Computed values

Ta5CoRu5Pt (space group Imm2)
functional: r2SCAN meta-GGA
DOS within ~0.4 eV of E_F: 0.713 states/eV per atom

Ag3Ga2BiSe6 (space group C2/m), at the lattice parameters of Ag3InGa2Se6
functional: vdW-DF
DOS within ~0.4 eV of E_F: 0.124 states/eV per atom

AgFe2SbTe4 (space group Fmm2)
functional: r2SCAN+rVV10
remark: not the ground state
DOS within ~0.4 eV of E_F: 0.570 states/eV per atom
spin polarization ratio near the Fermi energy: -40.24 %
maximum local spin moment: 3.302 μB

FeZn6 (space group Fm-3m), spins ferromagnetic
functional: DFT (PBEsol)
DOS within ~0.4 eV of E_F: 0.346 states/eV per atom
maximum local spin moment: 1.196 μB